Computed values

[HSE06 hybrid DFT] c-indium oxide, In vacancy (VIn), -2 charge state, spin-1/2, at the In site with 6 O neighbors at an average distance of 2.19 Å, near-C1 symmetry (remark: this charge is never the stable one): combined contribution of all indium atoms to the net spin magnetisation = -0.02 electrons, combined contribution of all oxygen atoms to the net spin magnetisation = 1.02 electrons